DFT results

## polar orthorhombic (Pca21) HfO2 with Nd on 12.5% of the cation sites and compensating vacancies on 3.12% of the O sites, stress-free, one quasi-random Hf28Nd4O62 cell
HSE06 results
remark: not checked against measurements; the polar phase is strongly distorted
unit-cell parameter a: 5.249 Å
lattice constant b: 5.106 Å
unit-cell dimension along the c axis: 5.156 Å

## monoclinic HfO2 in P21/c, Si on Hf's site next to interstitial H, charge 0, spin 1/2, about C1 symmetry, nucleus: Si with 3 O at 1.64 to 1.67 Å, part of the defect and with the most spin
DD-PBE0 on HSE06 geometries results
remark: this charge is never the stable one
N↑ − N↓ in the atom's Voronoi cell: 0.379 electrons